Calculations on VTiTa2Si4 [Pmm2] with HSE06 yield a computed band gap E_g of 0.00 eV.

With HISS, we obtain for Fe3Ir4Ga [P4/mmm] a computed band gap E_g of 0.00 eV.